Simulation summary

PBEsol+D3 predicts that demicheleite-(Br) (BiSBr) (remark: doubtful) has a directionally averaged hole effective mass (harmonic mean) of 1.006 m0.

MACE-MPA-0 (machine-learned potential) predicts that Ba₃SrO₄ (space group Pm-3m, #221) (+4.5% uniaxial strain parallel to [001]) has a V/N of 21.4 A^3/atom.

PBE gives a two-dimensional (2D) nanosheet of NiI₂ a largest single-site spin moment (m_max) of 1.288 Bohr magnetons.

TPSS predicts that Ag2CuAl (space group Cm) (Cm order with 100% unlike pairs) has an average DOS within approximately ±0.4 eV of the Fermi level of 0.271 states/eV per atom.

LAK predicts that CoAg (space group P-3m1, #164) (remark: doubtful: it includes the strain energy of another functional's geometry) has a formation energy from the elements of 0.30 eV/atom.

r²SCAN gives AlScO3 (space group P3m1) (remark: doubtful: it includes the strain energy of another functional's geometry) a formation energy from the elements of -3.43 eV/atom.

PBEsol predicts that CdHgSTe (space group R3m) has a formation energy from the elements of -0.26 eV/atom.

PET-OMat-S (machine-learned potential) gives BaAg2In (space group R-3m) a shear modulus (VRH average) of 12.12 GPa, an E_Hill of 32.85 GPa, an elastic stiffness c11 of 69.18 GPa, an elastic stiffness c12 of 39.93 GPa, an elastic stiffness c13 of 25.32 GPa and an elastic stiffness c33 of 41.42 GPa.

PBE gives GaAlN₂ (space group P3m1, #156) a density of 4.623 g/cm³, a mean nearest-neighbor separation of 1.922 angstrom, a length of lattice vector a of 3.172 angstrom, a cell length c of 5.143 angstrom and a shortest interatomic distance involving Ga of 1.951 angstrom.

PBEsol predicts that Sr₂TiTaO₆ (space group P4/mmm, #123) has a V/N of 12.5 A^3/atom.

r²SCAN predicts that Mg₃ZnO₄ (space group P4/mmm, #123) has a calculated VBM–CBM gap of 3.37 eV.

HSE06@PBE gives W4S3Se5 (space group P3m1) a calculated E_g^dir of 1.549 eV.

PBE gives Pb₂SbNbO₆ (space group Amm2, #38) a length of lattice vector a of 7.995 angstrom, a cell length b of 6.224 angstrom, a density of 6.347 g/cm³ and a mean nearest-neighbor separation of 2.007 angstrom.

PBEsol gives TaTiN (space group P4/nmm) a calculated VBM–CBM gap of 0.00 eV.

PBEsol gives Ti₂TaVSi₄ (space group Pmmm, #47) a wavenumber of the lowest-lying optical phonon at the Brillouin zone centre (negative if imaginary) of 62.97 cm-1.

PBE+D3(BJ) predicts that WMoS₂Se₂ (space group P3m1, #156) (+2.4% (0001) biaxial strain) has a strain energy of 16.36 meV/atom and an average in-plane stress (σ_xx + σ_yy)/2 (tensile > 0) of 5.657 GPa.